Crystal  Space group  System  Functional  Result
Pt₂SSe₃  -  sheet, biaxial strain ε∥ = +1%  GFN1-xTB (tight binding)  E_strained − E_unstrained 1.731 meV/atom; average in-plane stress σ2D (+ tensile, − compressive) 0.697 N/m
Ca2AsF  P-3m1  -  PET-MAD-S 1.6 (machine-learned potential)  formation energy -2.04 eV atom⁻¹
CuAu₂Co  C2/m  +2% (100) biaxial strain  RPBE  electronic density of states near the Fermi level (within about 0.2 eV) 0.979 states/eV per atom; average vF 2.647 10⁵ m/s; spin polarisation in the vicinity of the Fermi level -71.19 %; highest spin magnetic moment among all atomic sites 1.879 μB; E_strained − E_unstrained 7.886 meV/atom; average in-plane normal stress (+ tensile, − compressive) 3.861 GPa
Ni₃CdO₄  Pm3̄m  -  PBE  electronic density of states near the Fermi level (within about 0.2 eV) 0.363 states/eV per atom; spin polarisation in the vicinity of the Fermi level -31.68 %; highest spin magnetic moment among all atomic sites 1.574 μB